DFT results

| formula | space group | case | functional | result | measured |
|---|---|---|---|---|---|
| W2MoB6 | Cmcm | (100) surface | r2SCAN | specific surface energy 3.44 J/m² | - |
| K5Cu3O4 | P21, no. 4 | - | r2SCAN+U | shear modulus 10 GPa; Young modulus 27 GPa | - |
| BaBOF3 | P21/c | - | HSE06 | calculated minimum vertical gap between the valence and conduction bands 9.35 eV | - |
| AgCu2PSe4 | Pmn21 | temperature: 600, bands: hse06, carriers: holes, doping: 19 | phonons at Γ and the response to a field (r2SCAN) | AMSET input static dielectric constant ε0 12.3; polar phonon effective energy ħω_eff 19 meV | - |
| CaCu3O4 | Pm-3n | - | r2SCAN+U with independent particles and r2SCAN+U's gap, at long wavelengths | IPA birefringence Δn(0) in the static limit 0.114; long-wavelength refractive index (IPA) 2.74 | - |
| Ag5NiCo3MnO10 | C2, no. 5 | - | r2SCAN+U | formation energy -1.02 eV/atom | - |
| calcium manganese oxide | Pnma, no. 62 | - | r2SCAN+U with independent particles and r2SCAN+U's gap, at long wavelengths | IPA birefringence Δn(0) in the static limit 0.024; long-wavelength refractive index (IPA) 2.85 | - |
| zinc-blende GaN | F-43m | temperature: 300 | r2SCAN | lattice thermal conductivity along the c axis at 300 K (BTE, r2SCAN) 224.03 W/m·K | GaN (wurtzite, P63mc): thermal conductivity 225 W/(m K) (along c, low defect density, natural isotopes) |
| PbC2NH8I2Br | P1, no. 1 | - | HSE06 | calculated bandgap energy 2.32 eV | - |
| cupric tungstate | P-1, no. 2 | - | r2SCAN+U | D_calc 5.96 g/cc | CuWO4 (distorted wolframite, P-1): density 7.79 g/cm³ (single crystal, X-ray density, X-ray diffraction) |
| Ba2BeTe3 | Pnma, no. 62 | - | r2SCAN with the gap of HSE06, with independent particles | imaginary refractive index k of the film at 532 nm 0.01; film n at 532 nm 2.81 | - |
| Li2Pd5In2 | P4/mmm | (110) surface | r2SCAN | work function φ 4.18 eV | - |